1. V3W2 in I4/mmm: PBEsol bulk elastic modulus 246 GPa